When a neutral vacant Pt site (Va_Pt) (site 1 of 3) in ZnPt₄Ca₂Si₃ [P-4m2] (40-atom cell, from the pure elements) is calculated with r2SCAN, the formation energy is 1.74 eV.
When a neutral vacant Sb site (Va_Sb) (site 2 of 2) in Al₄PAsSb₂ [I-4] (40-atom cell, from the pure elements) is calculated with MACE-MPA-0 (machine-learned potential), the formation energy is 2.84 eV.
We ran PET-MAD-S 1.6 (machine-learned potential) on a neutral vacant C site (Va_C) (site 2 of 2) in Zr₅C₄N [Immm] (30-atom cell, from the pure elements) and found that its formation energy is 1.49 eV.
We ran LDA on a neutral O interstitial in In2BNP2 [P3m1] (24-atom cell, from the pure elements) (remark: doubtful: it includes the strain energy of another functional's geometry) and found that its formation energy is -3.09 eV.